First-principles data

We ran HSE06 on Ga2SiF6 (Pnnm) and found that its theoretical band gap is 5.0 eV.